Simulation summary

| compound | system | functional | remark | system potential energy measured from that of the unperturbed target and the free projectile [eV] |
|---|---|---|---|---|
| bare amorphous Al2O3 | one impact of a neutral 15 eV Ar atom, θ = 0°, impact point 0.1 Å from the topmost atom, O, trajectory 0.10 Å from top-level O and 1.49 Å from Al lying 0.5 Å beneath the top, T = 0 K, at the instant of maximum force on the projectile | RPBE on r2SCAN geometries | not checked against measurements; one trajectory, not a mean; a learned potential made the glass | 5.79 |
| clean (111)-oriented copper surface | one impact of a neutral 25 eV O atom, at normal incidence, lateral offsets 0.71 Å and 1.90 Å from two Cu atoms at the top, surface at 0 K, at F_max on the projectile | PBEsol on r2SCAN geometries | not checked against measurements; one trajectory, not a mean | 9.36 |
| H-passivated Si(111) (one H per top-layer Si) | one impact of a neutral 50 eV Ar atom, polar angle 0°, aim 0.1 Å from highest Si, trajectory clearing H at 1.5 Å above the top by 0.10 Å and Si at the top by 0.10 Å, T_slab = 0 K, at F_max on the projectile | RPBE on r2SCAN geometries | not checked against measurements; one trajectory, not a mean | 12.96 |
| structurally rearranged model of a-Si3N4 with F and NH species | one impact of a neutral 50 eV Ar atom, incident at 55° from the normal, on a line that passes 0.90 Å from H 0.7 Å above the top and 0.89 Å from N at the top, slab at 0 K, at the moment of the greatest force on the projectile | PBEsol on r2SCAN geometries | not checked against measurements; one trajectory, not a mean; a learned potential made the glass | 13.20 |